Computed values

compound	system	method	remark	insertion energy of the intact molecule from the gas phase to a site beside the bond in the empty glass [eV]
a-SiOₓ (x = 1.5, Si44O66 model)	reaction Si-O + NH3 → Si-NH2 + H-O of one molecule with one Si-O bond, single 1.63 Å Si-O bond singled out for a low TS, attacked Si center bearing 3 O and 1 Si, outgoing O attached to 2 Si with its other bond 157° from the one that breaks	r²SCAN+rVV10	not checked against measurements; the glass is a bond-switching model	-0.40
Si4O5N2 in the amorphous state	reaction Si-N + HCl → Si-Cl + H-N of one molecule with one Si-N bond, one representative 1.71 Å bond, attacked Si coordinated by 1 O and 3 N, leaving N by 3 Si at 113° and 119° to that bond	rev-vdW-DF2 on r²SCAN+rVV10 geometries	not checked against measurements; a learned potential made the glass	0.17
Zr2Al2O7 in the amorphous state	reaction Al-O + H2 → Al-H + H-O of one molecule with one Al-O bond, one typical scissile bond of 2.08 Å, first coordination shell of the attacked Al: 5 O, of the leaving O: 2 Al, 2 Zr at 91°, 94° and 109° from the bond	PBE0-D3(BJ) on r²SCAN+rVV10 geometries	not checked against measurements; a learned potential made the glass; the search is unsure in glasses with a metal	0.78
a-Si:H supercell of composition H12Si108 (hydrogen atomic fraction 10%)	reaction Si-H + CH3OH → Si-OCH3 + H2 of one molecule with one Si-H bond, for a typical Si–H bond of 1.5 Å, d(Si–H) = 1.50 Å and d(Si–Si) = 2.33, 2.35, 2.48 Å at the attacked Si, departing H coordinated to 1 Si	rev-vdW-DF2 on r²SCAN+rVV10 geometries	not checked against measurements; a learned potential made the glass; some cells of the glass have a lower form	-0.14
Ga2O3 in the amorphous state	reaction Ga-O + NH3 → Ga-NH2 + H-O of one molecule with one Ga-O bond, single typical site: bond length 1.88 Å, Ga under attack with 4 O neighbors, departing O with 3 Ga neighbors and angles to the bond of 123° and 136°	r²SCAN on r²SCAN+rVV10 geometries	not checked against measurements; a learned potential made the glass; other bonds change too; the search is unsure in glasses with a metal	0.80
BPSG (Si28B6P4O75 model, Si:B:P = 14:3:2)	reaction Si-O + H2S → Si-SH + H-O of one molecule with one Si-O bond, one bond chosen as representative, 1.61 Å long, coordination 4 O at the attacked Si and 2 Si at the leaving O, angle at that O 150°	r²SCAN+rVV10	not checked against measurements; the glass is a bond-switching model	-0.35
Si-rich hydrogenated amorphous silicon nitride (a-SiN:H, 13 at.% H, Si52N56H16 supercell)	reaction Si-N + HCl → Si-Cl + H-N of one molecule with one Si-N bond, at one 1.76 Å bond picked for a low product, with the attacked Si bonded to 1 H, 2 N and 1 Si, and the leaving N to 3 Si at angles of 119° and 125° to the bond	PBE0-D3(BJ) on r²SCAN+rVV10 geometries	not checked against measurements; the glass is a bond-switching model	-0.43
Si36F8O68 model of FSG (SiOF) containing 7 atom % F	reaction Si-O + H2S → Si-SH + H-O of one molecule with one Si-O bond, attack on Si bonded to 1 F and 3 O, at one 1.62 Å bond chosen for a low-energy TS, the leaving O linking 2 Si at 122°	rev-vdW-DF2 on r²SCAN+rVV10 geometries	not checked against measurements; the glass is a bond-switching model	0.04
SrTiO3 in the amorphous state	reaction Ti-O + NH3 → Ti-NH2 + H-O of one molecule with one Ti-O bond, at one 1.92 Å bond picked as typical, with the attacked Ti bonded to 5 O, and the leaving O to 3 Ti and 2 Sr at angles of 84°, 92°, 102° and 114° to the bond	rev-vdW-DF2 on r²SCAN+rVV10 geometries	not checked against measurements; a learned potential made the glass; other bonds change too; the search is unsure in glasses with a metal	1.12
hydrogenated amorphous silicon carbide (SiC:H) with 42% H (modelled as Si40C44H60)	reaction Si-H + HBr → Si-Br + H2 of one molecule with one Si-H bond, at one 1.49 Å bond picked as typical, with the attacked Si bonded to 2 H and 2 C, and the leaving H to 1 Si	PBE0-D3(BJ) on r²SCAN+rVV10 geometries	not checked against measurements; the glass is a bond-switching model	0.27
Al2SiO5 in the amorphous state	reaction Si-O + HCl → Si-Cl + H-O of one molecule with one Si-O bond, one bond chosen as representative, 1.61 Å long, coordination 4 O at the attacked Si and 2 Si at the leaving O, angle at that O 144°	r²SCAN on r²SCAN+rVV10 geometries	not checked against measurements; a learned potential made the glass; other bonds change too; the search is unsure in glasses with a metal; includes a lasting rearrangement of the glass	-0.06
Y2Si2O7 in the amorphous state	reaction Si-O + HF → Si-F + H-O of one molecule with one Si-O bond, one bond chosen as representative, 1.67 Å long, coordination 4 O at the attacked Si and 2 Si at the leaving O, angle at that O 123°	PBE0-D3(BJ) on r²SCAN+rVV10 geometries	not checked against measurements; a learned potential made the glass; the search is unsure in glasses with a metal	-0.90